Calculated properties

r2SCAN molecular dynamics gives one impact of a neutral 25 eV Xe atom on amorphous SiO2 with Si-CH3 at a density of 4.1 nm⁻² (perpendicular incidence, aimed 0.1 Å off the highest Si atom, path 1.28 Å from H (1.7 Å above the top) and 1.40 Å from C (0.8 Å above the top), substrate at 0 K, depths from the host's highest atom, positive downward, negative above) (remark: the total energy wasn't well conserved; one trajectory, not a mean; a learned potential made the glass) an E_kin of the slab at 1.3 fs of 0.00 eV, an E_kin of the slab at 11.8 fs of 0.00 eV, an E_kin of the slab at 22.3 fs of 0.06 eV, an E_kin of the slab at 32.8 fs of 0.64 eV, an E_kin of the slab at 44.8 fs of 2.06 eV and an E_kin of the slab at 56.8 fs of 3.39 eV.
r2SCAN molecular dynamics gives one impact of a neutral 25 eV Ar atom on Si(100)-(2×1), with one H on each dimer atom, after 6.8 exchanges per nm² of H for F (incident along the normal, aimed at a point 0.1 Å from the highest Si atom, on a line that passes 0.59 Å from F 1.5 Å above the top and 0.10 Å from Si at the top, slab at 0 K, depths below the host's highest atom, negative above it) (remark: one trajectory, not a mean) an E_kin of the slab at 1.2 fs of 0.00 eV, an E_kin of the slab at 7.1 fs of 0.00 eV, an E_kin of the slab at 13.1 fs of 0.06 eV, an E_kin of the slab at 19.7 fs of 3.07 eV, an E_kin of the slab at 21.3 fs of 5.28 eV and an E_kin of the slab at 30.3 fs of 16.23 eV.
r2SCAN molecular dynamics gives one impact of a neutral 25 eV Xe atom on bare monoclinic HfO2(-111) (incident along the normal, aimed at a point 0.1 Å from the highest Hf atom, on a line that passes 1.69 Å from O at the top and 0.10 Å from Hf 0.9 Å below the top, slab at 0 K, depths below the host's highest atom, negative above it) (remark: the total energy wasn't well conserved; one trajectory, not a mean) an E_kin of the slab at 73.1 fs of 16.46 eV, an E_kin of the slab at 107.8 fs of 10.80 eV, an E_kin of the slab at 140.1 fs of 6.74 eV, an E_kin of the slab at 171.7 fs of 6.04 eV, an E_kin of the slab at 213.7 fs of 7.35 eV and an E_kin of the slab at 465.7 fs of 7.38 eV.
r2SCAN molecular dynamics predicts that one impact of a neutral 5 eV H atom on clean MgO(100) surface (at normal incidence onto a 0 K slab, trajectory passing 1.09 Å from O and 1.11 Å from Mg, both at the top, depths measured from the host's highest atom, positive downward, negative above) (remark: the total energy wasn't well conserved; one trajectory, not a mean) has an E_kin of the slab at 0.3 fs of 0.00 eV, an E_kin of the slab at 2.3 fs of 0.00 eV, an E_kin of the slab at 4.3 fs of 0.00 eV, an E_kin of the slab at 6.3 fs of 0.00 eV, an E_kin of the slab at 8.6 fs of 0.04 eV and an E_kin of the slab at 11.4 fs of 0.40 eV.
r2SCAN molecular dynamics gives one impact of a neutral 50 eV Ar atom on clean (110)-oriented tungsten surface (incident at 90° to the surface plane, undeflected path 1.57 Å from one W and 1.69 Å from a second, both in the topmost layer, target temperature 0 K, depth increasing inward from the highest host atom) (remark: one trajectory, not a mean) an E_kin of the slab at 108.4 fs of 13.72 eV, an E_kin of the slab at 153 fs of 6.87 eV and an E_kin of the slab at 655.4 fs of 7.25 eV.
r2SCAN molecular dynamics gives one impact of a neutral 50 eV Ar atom on bare Cu(111) (incident at 75° from the normal, on a line that passes 1.68 Å from Cu at the top and 0.98 Å from Cu at the top, slab at 0 K, depths below the host's highest atom, negative above it) (remark: one trajectory, not a mean) an E_kin of the slab at 0.8 fs of 0.00 eV, an E_kin of the slab at 5 fs of 0.00 eV, an E_kin of the slab at 9.2 fs of 0.00 eV, an E_kin of the slab at 13.4 fs of 0.00 eV, an E_kin of the slab at 17.6 fs of 0.00 eV and an E_kin of the slab at 21.8 fs of 0.00 eV.